[GGA-PBEsol] Ni₂Cu₃ (101̄1) surface (space group R3̄m), t_film = 4.3 Å: N(E) within ~0.2 eV of E_F = 1.111 states/eV per atom
[HSE06+D4] Ga₂In₃As₅ (112̄0) surface (space group R3m), t_film = 8.4 Å: calculated smallest direct gap = 1.620 eV
[GGA-PBEsol] LaB₂C₂ (space group P4/mbm), P-for-C substitution (PC), dopant: P, 25%: N(E) within ~0.4 eV of E_F = 0.223 states/eV per atom
[PET-OMat-S+D3(BJ) (machine-learned potential)] W2S3Se (space group P3m1), Cl substituting for Se, 1 in 4: energy of substitution = 0.18 eV
[r²SCAN+D3(BJ)] ScCl₃ (space group R3̄), 2D slab, 3 ML: m_e* = 2.23 mₑ
[GGA-PBE] α-Zr (space group P63/mmc), neutral Zr interstitial, 36-atom cell, from the pure elements: E_f = 3.31 eV
[r²SCAN] cubic SrF2 (space group Fm-3m), (110) surface, 12.2 Å film: electron affinity = 0.48 eV
[LDA] Na₂Mn₂PAs (space group P4mm), O-for-P substitution (OP), 1 out of 4: N(E) within ~0.4 eV of E_F = 0.571 states/eV per atom, spin polarisation of the electronic states near the Fermi level = -9.36 %, cell spin magnetic moment = 14.73 μ_B, highest spin moment of any atom = 2.328 μ_B
[GGA-PBE] SiO₂ (space group I4₁/amd), N-for-O substitution (NO), dopant: N, 25% (remark: doubtful): highest spin moment of any atom = 0.292 μ_B
[r²SCAN] ferroelectric LiTaO₃ (space group R3c), neutral O-site vacancy (VO), 40-atom supercell, elemental reference states: E_f = 6.92 eV
[GGA-PBEsol] TaNb3S8 (space group Cmmm), (100) surface, 8.5 Å film: average nearest-neighbor distance ⟨d_NN⟩ = 2.352 angstrom, vertical distance between the film's topmost and bottommost nuclei = 8.234 angstrom, shortest interatomic distance = 2.296 angstrom
[GGA-PBEsol] RuCoSi2 (space group P21): shortest interatomic distance = 2.312 angstrom
[r²SCAN] TaVC₂ (110) surface (space group P4/mmm), t_film = 6.5 Å (remark: doubtful: it includes the strain energy of another functional's geometry): surface energy per unit area = 1.49 J m-2
[PBE+D3] GaAlNP (space group P3m1), Sn-for-Ga substitution (SnGa), 1 out of 9 (remark: doubtful: it includes the strain energy of another functional's geometry): energy of substitution = 2.29 eV
[PBE+D3(BJ)] α-SnO, 2D slab, 3 ML: energy of cleavage = 0.58 J m-2
[r²SCAN] Ti₂O₃ (0001) surface (space group R3̄c), t_film = 6.9 Å: ionisation energy = 3.36 eV